Calculated properties

When GaInIrCa (#36) is calculated with DFT-r2SCAN, the resistivity times mean free path along worst axis is 27.8 ×10⁻¹⁶ Ω m².

When Ag<sub>6</sub>MgCa<sub>5</sub> (#71) is calculated with DFT-r2SCAN, the resistivity times mean free path along worst axis is 17.3 ×10⁻¹⁶ Ω m².

We ran DFT-r2SCAN on TiMn<sub>3</sub>S<sub>6</sub> (#146) and found that its resistivity times mean free path along worst axis is 108 ×10⁻¹⁶ Ω m² and its spin polarisation of current is 100 %.

When HfAu4Al2 (R-3m) is calculated with DFT-r2SCAN, the resistivity times mean free path along worst axis is 14.5 ×10⁻¹⁶ Ω m².

When CdPdCe (#189) is calculated with DFT-r2SCAN, the resistivity times mean free path along worst axis is 23.1 ×10⁻¹⁶ Ω m² and the spin polarisation of current is -16 %.

When Ga<sub>8</sub>Pt<sub>2</sub>Ni<sub>3</sub> (#65) is calculated with DFT-r2SCAN, the resistivity times mean free path along worst axis is 14.0 ×10⁻¹⁶ Ω m².

We ran DFT-r2SCAN on Co<sub>2</sub>Fe (#12) and found that its resistivity times mean free path along worst axis is 7.81 ×10⁻¹⁶ Ω m² and its spin polarisation of current is 62 %.

We ran DFT-r2SCAN on Al<sub>2</sub>Ir<sub>2</sub>CoCrZr<sub>2</sub> (#115) and found that its resistivity times mean free path along worst axis is 110 ×10⁻¹⁶ Ω m² and its spin polarisation of current is 33 %.